Simulation summary

WC run on NbTi2C3 [P-3m1, #164] finished: V/N = 10.3 Å3/atom
DFT (LDA) run on ZrHg3 [Pm-3m, #221] finished: lowest zone-centre optic mode frequency (negative when imaginary) = 61.34 cm⁻¹
DFT-PBEsol run on B2NP [P3m1, #156], ε_[1-100] = +1.6%, uniaxial finished: strain averaged over the two transverse directions = -0.224 %
DFT-r2SCAN run on TiRu2Al [P4/mmm] finished: density of states within about 0.2 eV of the Fermi energy = 0.573 states/eV per atom, average v_F = 4.342 10⁵ m/s
DFT-PBEsol run on TiWHfC [P-6m2, #187] finished: V/N = 14.6 Å3/atom
vdW-DF-C09 run on iridium oxide (IrO2) [P42/mnm, #136] finished: density of states within about 0.2 eV of the Fermi energy = 0.473 states/eV per atom
PET-OMAD-S (machine-learned potential) run on HfBe7 [P-6m2] finished: enthalpy of formation = 0.23 eV per atom
HSEsol run on TiSnC2 [P-4m2] finished: calculated direct band gap = 2.474 eV